When LiNbO3-type ZnSnO<sub>3</sub> (space group R3c) (+1.5% axial strain in the [0001] direction) is calculated with r2SCAN meta-GGA, the lowest zone-center optical phonon frequency (negative if imaginary) is 105.9 cm⁻¹, the average ε<sub>∞</sub> is 4.340 and the static refractive index n(0) averaged over directions is 2.083. We ran r2SCAN meta-GGA on Sr2Ag3In (space group Cm) (at 3 GPa) and found that its cell length a is 10.86 Å, its lattice parameter b is 4.855 Å, its lattice parameter c is 7.621 Å, its ρ<sub>calc</sub> is 6.784 g/cm^3, its nearest-neighbor distance averaged over all atoms is 2.942 Å and its shortest Ag nearest-neighbour distance is 2.791 Å.